First-principles data

Compound, Symmetry, Theory, Remark, Result
trigonal AlFe₅H₄, P-3m1, r2SCAN, -, mean atomic volume 8 Å³ per atom
trigonal TiNiYS₅, P3, r2SCAN+rVV10, the magnetic order is undecided, magnetization M 0.0 μ_B/atom
triclinic Mo₂O₅, P-1, r2SCAN+U, -, ΔEf -1.9 eV/atom
Hf3Ni3Bi4, I-43d, HSE06, -, theoretical band gap 0.8 eV